Simulation summary

Ni2GeSi (space group P21/m), (010) surface, 6.7 Å film / PET-OMat-S (machine-learned potential) / surface energy 1.50 J/m2
(100) GeSbTi surface (space group No. 129), 9.2 Å thick layer / SevenNet-0 (machine-learned potential) / surface energy 0.96 J/m2
(100) AlBP2 surface (space group No. 12), 17.6 Å thick layer / DFT (PBEsol) / surface energy 0.76 J/m2
In2AlAs2Sb (space group Imm2), (100) surface, 6.4 Å film / SevenNet-l3i5+D3(BJ) (machine-learned potential) / surface energy 0.64 J/m2